r2SCAN+rVV10 run on monoclinic Sr11YTi8O28 (Cm) finished: K_0 = 156 GPa